Calculated properties

crystal; space group; method; net magnetization [μB/atom]
YAc2MoO6; P21/c; r2SCAN+U; 0.0